crystal; symmetry; system; theory; remark; ΔEf [eV]
ordered Sc0.8Al0.2N; C2/m, No. 12; neutral nitrogen vacancy (next to 2 Al and 4 Sc), 30-atom supercell, referenced to the pure elements; PBE; -; 3.01
Zr3HfC3N; R3m, No. 160; neutral hafnium-on-zirconium antisite (site 1 of 3), 32-atom supercell, referenced to the pure elements; r²SCAN; -; -0.19
ordered Si0.5Ge2.5N4; I-4, No. 82; neutral silicon-on-germanium antisite (site 2 of 2), 28-atom supercell, referenced to the pure elements; SevenNet-l3i5 (machine-learned potential); -; -2.41
Zn3Ni2Si; Fd-3m, No. 227; neutral nitrogen in an interstitial position, 24-atom supercell, referenced to the pure elements; PBEsol; doubtful: it includes the strain energy of another functional's geometry; 1.60
NaCl-type ScAs; -; neutral scandium vacancy, supercell size: 32 atoms, chemical potential limit: As-rich; PBEsol; -; 2.59
Se; P3_121, No. 152; neutral lithium in an interstitial position, 27-atom supercell, referenced to the pure elements; PET-OMAD-S+D3(BJ) (machine-learned potential); -; -1.11
ordered Hf0.5Ti0.5SeTe; P3m1, No. 156; neutral selenium vacancy (next to 3 Hf), 24-atom supercell, referenced to the pure elements; PET-OMat-S (machine-learned potential); doubtful: it includes the strain energy of another functional's geometry; 3.40
Mn3Ta3Sb2; Pmm2, No. 25; neutral manganese vacancy (14-fold site), 32-atom supercell, referenced to the pure elements; MACE-MPA-0 (machine-learned potential); -; 0.62